DFT results

r2SCAN+D3(BJ) predicts that NbTiS<sub>4</sub> (P-3m1) (fixed NbSnS<sub>4</sub> cell) has a mean nearest-neighbour distance of 2.477 angstrom and an avg. NN distance at the Ti site (6 neighbors) of 2.449 angstrom.
EAM (force field) gives CoNi<sub>2</sub>Cu<sub>4</sub> (Imm2) a Hill shear modulus of 66.19 GPa, a VRH-averaged elastic modulus E of 171.2 GPa, a Poisson's ratio from the Hill-averaged bulk and shear moduli of 0.293, a longitudinal wave velocity of the polycrystalline aggregate of 5.034 km s⁻¹, a polycrystalline transverse sound velocity of 2.724 km s⁻¹ and a Debye temperature (elastic) of 401.6 K.